At the r²SCAN on HSE06 geometries level, Au on Si's site next to Sb on Si's site in diamond cubic Si (Fd-3m) (charge -1, spin 1/2, about Cs symmetry, nucleus: Sb with 3 Si at 2.53 Å and 1 Au at 2.64 Å, part of the defect, 2.64 Å from the atom with the most spin) shows an electric quadrupole coupling eQV_zz/h of the antimony-121 nucleus of 261 MHz and a ∫(ρ↑ − ρ↓) dV over the atom's Voronoi cell of 0.004 electrons.
According to DD-PBE0 on HSE06 geometries, Sb on Ge's site next to a vacancy of Ge in diamond-cubic Ge (Fd-3m) (at the measured lattice, charge -1, spin 1, about C3v symmetry, nucleus: Sb with 3 Ge at 2.66 Å, part of the defect, 3.36 Å from the atom with the most spin) (remark: the ground state is unsure; probably depends on the cell's size) has an electric quadrupole coupling eQV_zz/h of the antimony-121 nucleus of 81.6 MHz and a ∫(ρ↑ − ρ↓) dV over the atom's Voronoi cell of 0.013 electrons.